ilmenite-type MgO<sub>3</sub>Ti by DFT (r2SCAN) => EFG V<sub>zz</sub> (Mg) 0.34 ×10²¹ V/m², EFG asymmetry (Mg) 0.00, size of the Mg NMR quadrupolar coupling C<sub>Q</sub> 1.65 MHz, position of the highest-frequency peak in the magnesium NQR spectrum 0.495 MHz, EFG V<sub>zz</sub> (Ti) 2.98 ×10²¹ V/m², EFG asymmetry (Ti) 0.00
CuGe<sub>4</sub>La<sub>2</sub>Mn<sub>3</sub> (No. 115) by DFT (r2SCAN) => EFG V<sub>zz</sub> (La) 1.12 ×10²¹ V/m², EFG asymmetry (La) 0.47, size of the La NMR quadrupolar coupling C<sub>Q</sub> 5.58 MHz, position of the highest-frequency peak in the lanthanum NQR spectrum 1.17 MHz, EFG V<sub>zz</sub> (Cu) 0.16 ×10²¹ V/m², EFG asymmetry (Cu) 0.81
Na<sub>3</sub>SbSe<sub>3</sub> (No. 198) by r2SCAN+rVV10 => EFG V<sub>zz</sub> (Sb) -19.8 ×10²¹ V/m², EFG asymmetry (Sb) 0.00, size of the Sb NMR quadrupolar coupling C<sub>Q</sub> 260 MHz, position of the highest-frequency peak in the antimony NQR spectrum 77.9 MHz, EFG V<sub>zz</sub> (Se) 30.4 ×10²¹ V/m², EFG asymmetry (Se) 0.12
AlBa<sub>3</sub>O<sub>9</sub>Sn<sub>2</sub> (No. 164) by DFT (r2SCAN) => EFG V<sub>zz</sub> (Al) 0.09 ×10²¹ V/m², EFG asymmetry (Al) 0.00, size of the Al NMR quadrupolar coupling C<sub>Q</sub> 0.321 MHz, position of the highest-frequency peak in the aluminum NQR spectrum 0.096 MHz, EFG V<sub>zz</sub> (Sn) -0.31 ×10²¹ V/m², EFG asymmetry (Sn) 0.00
FeRhSc<sub>4</sub> (No. 15) by DFT (r2SCAN) => EFG V<sub>zz</sub> (Fe) -3.74 ×10²¹ V/m², EFG asymmetry (Fe) 0.15, EFG V<sub>zz</sub> (Rh) 6.58 ×10²¹ V/m², EFG asymmetry (Rh) 0.81
CsMg<sub>4</sub>Pb<sub>2</sub> (No. 166) by DFT (r2SCAN) => EFG V<sub>zz</sub> (Cs) -6.12 ×10²¹ V/m², EFG asymmetry (Cs) 0.00, size of the Cs NMR quadrupolar coupling C<sub>Q</sub> 0.508 MHz, position of the highest-frequency peak in the cesium NQR spectrum 0.109 MHz, EFG V<sub>zz</sub> (Pb) 4.15 ×10²¹ V/m², EFG asymmetry (Pb) 0.00
Y2Rh5InGe2 (P4/mbm) by DFT (r2SCAN) => EFG V<sub>zz</sub> (Y) -4.94 ×10²¹ V/m², EFG asymmetry (Y) 0.54, EFG V<sub>zz</sub> (In) 2.21 ×10²¹ V/m², EFG asymmetry (In) 0.00, size of the In NMR quadrupolar coupling C<sub>Q</sub> 41.3 MHz, position of the highest-frequency peak in the indium NQR spectrum 6.89 MHz
Li2AgUSe4 (P2/m) by DFT (r2SCAN) => EFG V<sub>zz</sub> (Ag) 1.67 ×10²¹ V/m², EFG asymmetry (Ag) 0.57
InMgPt<sub>2</sub> (No. 25) by DFT (r2SCAN) => EFG V<sub>zz</sub> (Mg) -0.15 ×10²¹ V/m², EFG asymmetry (Mg) 0.49, size of the Mg NMR quadrupolar coupling C<sub>Q</sub> 0.730 MHz, position of the highest-frequency peak in the magnesium NQR spectrum 0.210 MHz, EFG V<sub>zz</sub> (In) 5.73 ×10²¹ V/m², EFG asymmetry (In) 0.02
LaPdPtSi<sub>2</sub> (No. 129) by DFT (r2SCAN) => EFG V<sub>zz</sub> (La) 4.76 ×10²¹ V/m², EFG asymmetry (La) 0.00, size of the La NMR quadrupolar coupling C<sub>Q</sub> 23.7 MHz, position of the highest-frequency peak in the lanthanum NQR spectrum 5.08 MHz, EFG V<sub>zz</sub> (Pd) 1.56 ×10²¹ V/m², EFG asymmetry (Pd) 0.00
C<sub>6</sub>H<sub>6</sub>ClN<sub>3</sub>O<sub>2</sub> (No. 7) by r2SCAN+rVV10 => EFG V<sub>zz</sub> (Cl) 34.4 ×10²¹ V/m², EFG asymmetry (Cl) 0.23, size of the Cl NMR quadrupolar coupling C<sub>Q</sub> 68.0 MHz, position of the highest-frequency peak in the chlorine NQR spectrum 34.3 MHz
K2Ca2NpO6 (C2/m) by r2SCAN+U => EFG V<sub>zz</sub> (K) -3.16 ×10²¹ V/m², EFG asymmetry (K) 0.34, size of the K NMR quadrupolar coupling C<sub>Q</sub> 4.61 MHz, position of the highest-frequency peak in the potassium NQR spectrum 2.35 MHz, EFG V<sub>zz</sub> (Ca) 3.33 ×10²¹ V/m², EFG asymmetry (Ca) 0.05
Cu<sub>2</sub>O<sub>8</sub>Ru<sub>3</sub> (No. 12) by r2SCAN+U => EFG V<sub>zz</sub> (Cu) -14.6 ×10²¹ V/m², EFG asymmetry (Cu) 0.15, size of the Cu NMR quadrupolar coupling C<sub>Q</sub> 77.9 MHz, position of the highest-frequency peak in the copper NQR spectrum 39.1 MHz
AlF<sub>3</sub>H<sub>6</sub>N<sub>2</sub> (No. 12) by r2SCAN+rVV10 => EFG V<sub>zz</sub> (Al) 3.02 ×10²¹ V/m², EFG asymmetry (Al) 0.11, size of the Al NMR quadrupolar coupling C<sub>Q</sub> 10.7 MHz, position of the highest-frequency peak in the aluminum NQR spectrum 3.20 MHz, EFG V<sub>zz</sub> (N) -5.27 ×10²¹ V/m², EFG asymmetry (N) 0.14
Cs<sub>2</sub>O<sub>14</sub>Pu<sub>3</sub>Se<sub>2</sub> (No. 2) by r2SCAN+U => EFG V<sub>zz</sub> (Cs) -8.99 ×10²¹ V/m², EFG asymmetry (Cs) 0.41, size of the Cs NMR quadrupolar coupling C<sub>Q</sub> 0.745 MHz, position of the highest-frequency peak in the cesium NQR spectrum 0.157 MHz, EFG V<sub>zz</sub> (Se) -34.7 ×10²¹ V/m², EFG asymmetry (Se) 0.06
LaPd<sub>4</sub>S<sub>2</sub> (No. 136) by DFT (r2SCAN) => EFG V<sub>zz</sub> (La) 6.97 ×10²¹ V/m², EFG asymmetry (La) 0.72, size of the La NMR quadrupolar coupling C<sub>Q</sub> 34.7 MHz, position of the highest-frequency peak in the lanthanum NQR spectrum 7.03 MHz, EFG V<sub>zz</sub> (S) -9.09 ×10²¹ V/m², EFG asymmetry (S) 0.15
2H-AgFeO2 (P63/mmc) by r2SCAN+U => EFG V<sub>zz</sub> (Ag) -18.0 ×10²¹ V/m², EFG asymmetry (Ag) 0.00, EFG V<sub>zz</sub> (Fe) 3.44 ×10²¹ V/m², EFG asymmetry (Fe) 0.02, EFG V<sub>zz</sub> (O) 4.12 ×10²¹ V/m², EFG asymmetry (O) 0.02
CuGaPt<sub>6</sub> (No. 225) by DFT (r2SCAN) => EFG V<sub>zz</sub> (Cu) 0.00 ×10²¹ V/m², EFG V<sub>zz</sub> (Ga) 0.00 ×10²¹ V/m²
S<sub>5</sub>Tl<sub>2</sub>Zr<sub>2</sub> (No. 15) by r2SCAN+rVV10 => EFG V<sub>zz</sub> (Tl) -7.76 ×10²¹ V/m², EFG asymmetry (Tl) 0.56, EFG V<sub>zz</sub> (Zr) 6.66 ×10²¹ V/m², EFG asymmetry (Zr) 0.48, size of the Zr NMR quadrupolar coupling C<sub>Q</sub> 28.3 MHz, position of the highest-frequency peak in the zirconium NQR spectrum 8.16 MHz
FIn<sub>2</sub>NSr<sub>6</sub> (No. 225) by r2SCAN+rVV10 => EFG V<sub>zz</sub> (F) -0.50 ×10²¹ V/m², EFG asymmetry (F) 0.00
F<sub>6</sub>MnZr (No. 148) by r2SCAN+U => EFG V<sub>zz</sub> (Mn) -0.155 ×10²¹ V/m², EFG asymmetry (Mn) 0.00, size of the Mn NMR quadrupolar coupling C<sub>Q</sub> 1.24 MHz, position of the highest-frequency peak in the manganese NQR spectrum 0.372 MHz, EFG V<sub>zz</sub> (Zr) -0.27 ×10²¹ V/m², EFG asymmetry (Zr) 0.00
CdHg<sub>2</sub> (No. 139) by DFT (r2SCAN) => EFG V<sub>zz</sub> (Cd) -11.4 ×10²¹ V/m², EFG asymmetry (Cd) 0.00
PtTiZn (No. 164) by DFT (r2SCAN) => EFG V<sub>zz</sub> (Ti) 1.86 ×10²¹ V/m², EFG asymmetry (Ti) 0.00, size of the Ti NMR quadrupolar coupling C<sub>Q</sub> 11.1 MHz, position of the highest-frequency peak in the titanium NQR spectrum 2.38 MHz
F<sub>6</sub>NaPbPd (No. 102) by DFT (r2SCAN) => EFG V<sub>zz</sub> (Na) -0.62 ×10²¹ V/m², EFG asymmetry (Na) 0.89, size of the Na NMR quadrupolar coupling C<sub>Q</sub> 1.57 MHz, position of the highest-frequency peak in the sodium NQR spectrum 0.882 MHz, EFG V<sub>zz</sub> (Pb) 12.7 ×10²¹ V/m², EFG asymmetry (Pb) 0.30
AcK<sub>2</sub>NpO<sub>6</sub> (No. 14) by DFT (r2SCAN) => EFG V<sub>zz</sub> (Np) 2.48 ×10²¹ V/m², EFG asymmetry (Np) 0.90
Cu<sub>8</sub>Mg<sub>3</sub>Zr (No. 156) by DFT (r2SCAN) => EFG V<sub>zz</sub> (Zr) -2.39 ×10²¹ V/m², EFG asymmetry (Zr) 0.00, size of the Zr NMR quadrupolar coupling C<sub>Q</sub> 10.2 MHz, position of the highest-frequency peak in the zirconium NQR spectrum 3.05 MHz
Ba<sub>3</sub>I<sub>8</sub>Tl<sub>2</sub> (No. 12) by r2SCAN+rVV10 => EFG V<sub>zz</sub> (Tl) 5.50 ×10²¹ V/m², EFG asymmetry (Tl) 0.40
VWFe (P4/nmm) by DFT (r2SCAN) => EFG V<sub>zz</sub> (V) 0.55 ×10²¹ V/m², EFG asymmetry (V) 0.00, size of the V NMR quadrupolar coupling C<sub>Q</sub> 0.693 MHz, position of the highest-frequency peak in the vanadium NQR spectrum 0.149 MHz, EFG V<sub>zz</sub> (W) 2.81 ×10²¹ V/m², EFG asymmetry (W) 0.00
Rb2RaU2O7 (I4/mmm) by r2SCAN+U => EFG V<sub>zz</sub> (Rb) -1.46 ×10²¹ V/m², EFG asymmetry (Rb) 0.00, size of the Rb NMR quadrupolar coupling C<sub>Q</sub> 4.72 MHz, position of the highest-frequency peak in the rubidium NQR spectrum 2.36 MHz, EFG V<sub>zz</sub> (Ra) -3.60 ×10²¹ V/m², EFG asymmetry (Ra) 0.00
Ba2Ge2Si (C2/m) by DFT (r2SCAN) => EFG V<sub>zz</sub> (Si) 4.25 ×10²¹ V/m², EFG asymmetry (Si) 0.13
Ca<sub>2</sub>LaMgN (No. 123) by r2SCAN+rVV10 => EFG V<sub>zz</sub> (Ca) -5.86 ×10²¹ V/m², EFG asymmetry (Ca) 0.14, size of the Ca NMR quadrupolar coupling C<sub>Q</sub> 5.79 MHz, position of the highest-frequency peak in the calcium NQR spectrum 1.24 MHz, EFG V<sub>zz</sub> (La) -37.2 ×10²¹ V/m², EFG asymmetry (La) 0.00
Ir<sub>5</sub>PdV<sub>2</sub> (No. 38) by DFT (r2SCAN) => EFG V<sub>zz</sub> (Pd) -2.03 ×10²¹ V/m², EFG asymmetry (Pd) 0.91, size of the Pd NMR quadrupolar coupling C<sub>Q</sub> 32.5 MHz, position of the highest-frequency peak in the palladium NQR spectrum 8.71 MHz